Calculated properties

r2SCAN run on ZnCl2, isolated sheet finished: EA = 2.83 eV
r2SCAN run on SnSe2, isolated sheet finished: EA = 5.19 eV